At the hybrid DFT (HSE06) level, a vacancy on an O site in a stack of amorphous Ta2O5 with TiN(001) electrodes on both sides (2.1 angstrom from the electrode's outer atomic plane at interface no. 2, bonding partners 2 Ta and 1 Ti, 8.6×10¹³ per square centimetre) (remark: one site in one model; not checked against measurements) shows a formation energy at the metal gate Fermi level, chemical potential from O2 molecules of 6.01 eV, an E_scav of this O onto an interior N site of the electrode, that N pushed towards or into the interface (negative = favourable) of 6.89 eV, an energy change on transferring O from this site to a pre-existing N vacancy in the gate metal (negative if favorable) of 1.84 eV and an energy change on moving this site's O atom to the closer interface (negative if energetically favorable) of 3.24 eV. According to DFT (PBEsol), C_O point defect in a-Al2O3 sandwiched by Ru(0001) contacts (1.3 angstrom from the electrode's outer atomic plane at interface no. 1, bonding partners 2 Al and 1 Ru, 10.5×10¹³ per square centimetre) (remark: one site in one model; the defect moves or rebonds away from this site; not checked against measurements) has an energy to form the defect with electrons exchanged at the electrode Fermi level and atoms with graphite and free O2 molecules of 3.51 eV. According to LAK, N on O's site in a stack of orthorhombic Hf0.5Zr0.5O2 between W(001) electrodes with 6.0 more O per nm² (sheet concentration of 7.5×10¹³ cm⁻² in orthorhombic-phase Hf0.5Zr0.5O2, 9.1 Å from the electrode's outer atomic plane at interface 2, site with bonds to 2 Hf and 1 Zr) (remark: one site in one model; not checked against measurements) has a defect formation energy at the electrode Fermi level, referenced to N2 and O2 molecules of 3.86 eV. According to hybrid DFT (HSE06), H_i in an a-HfO2 stack with TiN(001) electrodes on both sides (8.6 Å from the outermost electrode plane at interface 1, in a-HfO2, 8.6×10¹³ cm⁻²) (remark: one site in one model; only one void was searched; not checked against measurements) has a formation energy at the metal gate Fermi level, chemical potential from H2 molecules of 0.56 eV. At the DFT (PBEsol) level, H on O's site in a stack of orthorhombic Hf0.5Zr0.5O2 between TiN(111) electrodes with 5.6 more O per nm² (1.2 Å from the electrode's outer plane at interface 2, at a site bonded to 3 Ti + 1 Zr, 6.3×10¹³ per cm²) (remark: one site in one model; not checked against measurements) shows a defect formation energy at the electrode Fermi level, referenced to H2 and O2 molecules of 4.78 eV. According to LAK, an O vacancy in a stack of monoclinic ZrO2(010) between TiN(001) electrodes with 5.5 more O per nm² (4.6 Å from the electrode's outer plane at interface 2, in the monoclinic ZrO2, at a site bonded to 4 Zr, 9.2×10¹³ per cm²) (remark: one site in one model; only metastable here; not checked against measurements) has a formation energy at the metal gate Fermi level, chemical potential from O2 molecules of 5.87 eV, an E_scav of this O onto an interior N site of the electrode, that N pushed towards or into the interface (negative = favourable) of 5.18 eV, an energy change on transferring O from this site to a pre-existing N vacancy in the gate metal (negative if favorable) of 1.14 eV and an energy change on moving this site's O atom to the closer interface (negative if energetically favorable) of 3.91 eV. According to hybrid DFT (HSE06), a V_O in a stack of (010) m-HfO2 between W(110) electrodes (in m-HfO2, 4.4 Å from the outermost atomic plane of the electrode at interface 2, coordinated by 3 Hf, 9.4×10¹³ cm⁻²) (remark: one site in one model; only metastable here; not checked against measurements) has a formation energy at the metal gate Fermi level, chemical potential from O2 molecules of 6.15 eV, an oxygen scavenging energy of this site, with the O ending as an interstitial in the electrode interior (negative = favorable) of 6.80 eV and an energy change on moving this site's O atom to the closer interface (negative if energetically favorable) of 2.06 eV. According to DFT (PBEsol), interstitial carbon in a monoclinic HfO2(001) stack between Ti3AlC(001) electrodes (electrode outer plane, interface 1, 7.5×10¹³/cm²) (remark: one site in one model; not checked against measurements) has a formation energy at the electrode's Fermi level (against graphite) of -1.17 eV.